Simulation summary

Within r2SCAN meta-GGA, ZrNbFe2AsP (Pmn21) is found to have a mean distance from As to its 9 nearest neighbours of 2.556 Å. Within r2SCAN meta-GGA, Sc2Nb2BiAs (Cmcm) is found to have a mean distance from As to its 9 nearest neighbours of 2.874 Å.